Calculated properties

* O vacancy with 2 added H atoms near the amorphous HfO₂/amorphous InGaZn₄O₇ interface, z = 2.7 Å into amorphous InGaZn₄O₇, with z = 0 at interface 1: r²SCAN (remark: one site in one model; includes a wider rearrangement of the stack; a lower structure may be missing; the passivant doesn't stay bonded at the defect; not checked against measurements) binding energy (positive if bound) relative to 2 separate atoms of interstitial H 5.8 Å into the amorphous InGaZn4O7 (Fermi level at the VBM of amorphous InGaZn4O7) 1.08 eV, binding energy (positive if bound) relative to 2 separate atoms of interstitial H 5.8 Å into the amorphous InGaZn4O7 (Fermi level at the CBM of amorphous InGaZn4O7) 1.08 eV